DFT results

* orthorhombic LiGe₂N₃ (110) surface (Cmc2₁), 9.6 Å film: PET-MAD-S 1.6 (machine-learned potential) surface energy 1.50 J/m2
* monoclinic HfSnS₄ (100) surface (P2₁), 18.6 Å film: GGA-PBEsol surface energy 0.55 J/m2
* zinc-blende cadmium(II) selenide (110) surface, 13.2 Å film: revPBE (remark: doubtful: it includes the strain energy of another functional's geometry) surface energy 0.20 J/m2
* trigonal niobium hemicarbide (Nb₂C) (P3̄m1), (101̄0) facet, 13.6 Å film: PET-OMat-S (machine-learned potential) surface energy 2.76 J/m2
* titanium(III) nitride (TiN), (110) facet, 13.4 Å film: GGA-PBE (remark: doubtful: it includes the strain energy of another functional's geometry) surface energy 2.69 J/m2
* cubic LuIn₃ (111) surface (Pm3̄m), 10.4 Å film: r²SCAN (remark: doubtful: it includes the strain energy of another functional's geometry) surface energy 0.68 J/m2
* hexagonal Ba₂PtAuAs₂ (112̄0) surface (P6̄m2), 4.5 Å film: GGA-PBE surface energy 0.56 J/m2
* WMoSi4 (I41/amd), (001) surface, 3.9 Å film: GGA-PBEsol surface energy 2.62 J/m2
* monoclinic RbAuI₃ (010) surface (C2/m), 11.8 Å film: GGA-PBEsol surface energy 0.13 J/m2
* orthorhombic HfTiCSi (100) surface (Pmn2₁), 7.6 Å film: SevenNet-0 (machine-learned potential) surface energy 1.95 J/m2
* layered hexagonal aluminium nitride (0001) surface, 10.4 Å film: LDA (remark: doubtful: it includes the strain energy of another functional's geometry) surface energy 1.15 J/m2
* rhombohedral Cd₂Zn₃S₃Se₂ (112̄0) surface (R3m), 7.9 Å film: PET-OMat-S (machine-learned potential) surface energy 0.29 J/m2
* monoclinic digallium trisulfide (010) surface, 13.1 Å film: PET-OMAD-S (machine-learned potential) surface energy 0.48 J/m2
* hexagonal europium digermanide (EuGe₂) (P6/mmm), (112̄0) facet, 6.6 Å film: MACE-MPA-0 (machine-learned potential) surface energy 0.53 J/m2
* orthorhombic BC₂N (110) surface (P222₁), 5.1 Å film: GGA-PBEsol surface energy 2.41 J/m2
* orthorhombic La₂OS₂ (010) surface (Pnma), 8.1 Å film: PBE+D3(BJ) (remark: doubtful: it includes the strain energy of another functional's geometry) surface energy 1.20 J/m2
* tetragonal FeCo₂Ni₃ (110) surface (P4mm), 5.2 Å film: AM05 (remark: doubtful: it includes the strain energy of another functional's geometry) surface energy 3.07 J/m2
* zinc-blende iron mononitride (110) surface, 7.4 Å film: GGA-PBEsol (remark: doubtful) surface energy 1.65 J/m2
* gamma-CuBr (F-43m), (110) surface, 7.9 Å film: RPBE (remark: doubtful: it includes the strain energy of another functional's geometry) surface energy 0.00 J/m2
* tetragonal CaZn₂Ge₂ (100) surface (P4/nmm), 8.5 Å film: LDA (remark: doubtful: it includes the strain energy of another functional's geometry) surface energy 0.93 J/m2
* trigonal HfTi₂N₃ (101̄0) surface (P3̄m1), 10.6 Å film: SevenNet-l3i5 (machine-learned potential) surface energy 2.28 J/m2
* orthorhombic thorium digermanide (ThGe₂) (Cmcm), (001) facet, 9.9 Å film: r²SCAN surface energy 1.05 J/m2
* monoclinic GaAlB₂N₄ (010) surface (Cm), 4.2 Å film: GGA-PBEsol surface energy 1.61 J/m2
* tetragonal KMgBi (100) surface (P4/nmm), 4.9 Å film: PET-OMat-S (machine-learned potential) surface energy 0.31 J/m2